{"formula": "bare (0001)-oriented β-Si3N4 surface", "case": "C atom (bonded to O and 2 Co, and to N of the surface) of intact adsorbed dicobalt hexacarbonyl tert-butylacetylene, at a coverage of 0.67/nm²", "xc": "HSE06 ΔSCF on r2SCAN+rVV10 geometries", "remark": "its lab check passed, but had no case like this; the surface is metastable, as it has a lower form; partly dissociated, with a bond stretched by over 18%; at best metastable, as a reacted form is lower; a bond of the surface opens; less sure, as electrons probably drifted into a level that the hole pulls down", "EB(C 1s) (adsorbate-free surface E_vac = 0, calibrated to one experimental line) [eV]": 292.20}
{"formula": "hydroxylated monoclinic ZrO2(001) surface (7.5 bridging OH/nm²)", "case": "C atom (in C2H3O2; bonded to 3 H and C) of reacted acetic acid (split into C2H3O2 (on Zr) and H (on O)), at a coverage of 0.93/nm²", "xc": "r2SCAN ΔSCF on r2SCAN+rVV10 geometries", "remark": "its lab check passed, but had no case like this; other products may be lower", "EB(C 1s) (adsorbate-free surface E_vac = 0, calibrated to one experimental line) [eV]": 290.08}
{"formula": "AlN(0001) slab with three F adatoms per four first-layer Al atoms", "case": "C atom (bonded to 2 O and C) of intact adsorbed acetic acid, at a coverage of 1.00/nm²", "xc": "HSE06 ΔSCF on r2SCAN+rVV10 geometries", "remark": "its lab check passed, but had no case like this; the slab has an unscreened polarization field; the slab's own field lowers the top's lines by roughly 0.55 eV against the substrate's; a bond of the surface opens; less sure, as electrons probably drifted into a level that the hole pulls down", "EB(C 1s) (adsorbate-free surface E_vac = 0, calibrated to one experimental line) [eV]": 297.09}
{"formula": "amorphous HfO2 with a surface fluorine density of 6.7 nm⁻²", "case": "C atom (bonded to 3 H and C; one of 2 alike) of intact adsorbed iPrOH, at a coverage of 0.84/nm²", "xc": "r2SCAN ΔSCF on r2SCAN+rVV10 geometries", "remark": "its lab check passed, but had no case like this; one small patch, and a learned potential made the glass; the surface is metastable, as it has a lower form; a bond of the surface opens", "EB(C 1s) (adsorbate-free surface E_vac = 0, calibrated to one experimental line) [eV]": 290.84}